Computed values

We ran r2SCAN on r2SCAN+rVV10 geometries on a surface Hf atom (bonded to 5 O and N, and to O of the adsorbate; 1.3 Å below the adsorbate-free surface's top heavy atom) beside intact adsorbed RuO4 on HfO2(001) (monoclinic, aminated, 3.8 bridging NH2 + 3.8 bridging OH per nm²) (coverage 0.95 per nm²) (remark: the surface is metastable, as it has a lower form) and found that its Hf Bader charge (ground state) is 2.60 e and its QTAIM charge of Hf in the presence of the core hole, including the hole's charge is 2.75 e.